{"formula": "MgHf3Pd4", "sg": "P4/mmm", "xc": "r2SCAN+SOC", "electronic density of states near the Fermi level (within about 0.4 eV) [states/eV per atom]": 0.733}
{"formula": "Y6Al2C", "case": "(111) surface slab, film thickness ~11 Å, plane indexed on the ordered lattice", "xc": "hybrid DFT (HSE06)", "remark": "doubtful: this k-mesh is coarse for a metal", "work function φ [eV]": 3.6}
{"formula": "Ti8N4O", "sg": "P-4m2, #115", "case": "neutral vacant nitrogen site (site 3 of 3), 26 atoms/cell", "xc": "DFT (PBEsol)", "electronic density of states near the Fermi level (within about 0.4 eV) [states/eV per atom]": 0.634}
{"formula": "Ti2TaMo3", "sg": "P3m1, #156", "xc": "DFT (r2SCAN)", "a-axis lattice constant [Å]": 4.575, "lattice constant c [Å]": 5.343, "density [g cm⁻³]": 9.678, "average distance from each atom to its closest neighbor [Å]": 2.660, "minimum atomic pair distance r_min [Å]": 2.654}
{"formula": "Pt8Ga", "sg": "I4/mmm, #139", "xc": "r2SCAN+SOC", "remark": "doubtful: it includes the strain energy of another functional's geometry", "E_form [eV/atom]": -0.2}
{"formula": "tin monoxide", "sg": "Pca21, #29", "case": "two-dimensional crystal, 2L", "xc": "r2SCAN+SOC", "E_vac − E_CBM [eV]": 2.9, "observed": "SnO (P4/nmm): electron affinity = 3.8 eV (printed film about 4 nm thick, UPS)"}
{"formula": "Hf3NbN4", "sg": "R-3m", "case": "Ta substituting for Nb, 1 in 4", "xc": "rev-vdW-DF2", "electronic density of states near the Fermi level (within about 0.4 eV) [states/eV per atom]": 0.321}
{"formula": "Al7P4Sb3", "sg": "R3, #146", "case": "neutral vacant antimony site, relative to the pure elements, supercell of 42 atoms", "xc": "hybrid DFT (HSE06)", "remark": "doubtful: it includes the strain energy of another functional's geometry", "formation energy E_f [eV]": 3.9}
{"formula": "NbMoN2", "sg": "P63/mmc", "xc": "MS-B86bl", "remark": "doubtful: it includes the strain energy of another functional's geometry", "E_form [eV/atom]": -0.6}
{"formula": "Pd5Sn", "sg": "C2/m, #12", "case": "(100) face, t_film = 4.1 Å", "xc": "hybrid DFT (HSE06)", "work function φ [eV]": 4.4}
{"formula": "Sr2Ag4ZnSn3", "sg": "P-4m2", "case": "neutral Ag vacancy (site 2 of 3), 30-atom cell, from the pure elements", "xc": "DFT (PBEsol)", "formation energy E_f [eV]": 0.7}
{"formula": "Ba3LaSn2O9", "sg": "P-3m1, #164", "case": "neutral vacant barium site (site 1 of 2), 30 atoms/cell", "xc": "DFT (PBEsol)", "electronic density of states near the Fermi level (within about 0.4 eV) [states/eV per atom]": 0.766}
{"formula": "MgZr4Cu", "sg": "P4/mmm", "case": "Ca substituting for Mg, 1 in 4", "xc": "DFT (r2SCAN)", "electronic density of states near the Fermi level (within about 0.4 eV) [states/eV per atom]": 0.802}
{"formula": "LaHf2Ir2", "sg": "I4/mmm, #139", "case": "(100) face, t_film = 6.7 Å", "xc": "DFT (PBEsol)", "surface formation energy [J m-2]": 1.8}
{"formula": "CaPt5Sb", "sg": "P-1, #2", "xc": "DFT (PBEsol)", "a-axis lattice constant [Å]": 5.325, "lattice parameter b [Å]": 5.325, "lattice constant c [Å]": 10.70}
{"formula": "PtSiS", "sg": "Pca21, #29", "case": "(100) face, t_film = 11.5 Å", "xc": "hybrid DFT (HSE06)", "valence band maximum below the vacuum level [eV]": 5.4}
{"formula": "Sc3Rh2PdGa3", "sg": "P31m", "case": "neutral Ga-on-Rh antisite, 27-atom cell, from the pure elements", "xc": "hybrid DFT (HSE06)", "remark": "doubtful: it includes the strain energy of another functional's geometry", "formation energy E_f [eV]": 0.7}
{"formula": "YRh2As2", "sg": "P4/nmm, #129", "xc": "OFR2", "theoretical band-gap energy [eV]": 0.0}
{"formula": "Ta10Nb2Ru3", "sg": "Cm, #8", "xc": "MACE-MPA-0 (machine-learned potential)", "compression modulus [GPa]": 257}
{"formula": "NiAs-type aluminum phosphide", "case": "substitutional titanium on the aluminum site, site fraction 1/18", "xc": "DFT (r2SCAN)", "a-axis lattice constant [Å]": 3.587, "lattice constant c [Å]": 5.738, "average nearest-neighbor distance at the 6-coordinate dopant site [Å]": 2.532, "relative change in volume per atom [%]": 0.354}
{"formula": "scandium oxybromide", "case": "neutral vacant bromine site in a sheet, relative to the pure elements, supercell of 24 atoms", "xc": "DFT (r2SCAN)", "formation energy E_f [eV]": 3.9}
{"formula": "Y3FeAl3Sn2", "sg": "P-62m, #189", "case": "(10-10) face, t_film = 6.2 Å", "xc": "hybrid DFT (HSE06)", "remark": "doubtful: it includes the strain energy of another functional's geometry", "surface formation energy [J m-2]": 1.2}
{"formula": "W3VS6Se2", "sg": "Imm2, #44", "xc": "mBEEF", "electronic density of states near the Fermi level (within about 0.4 eV) [states/eV per atom]": 0.302}
{"formula": "TaW2Mo", "sg": "Imm2, #44", "case": "(010) face, t_film = 6.7 Å", "xc": "DFT (r2SCAN)", "work function φ [eV]": 4.8}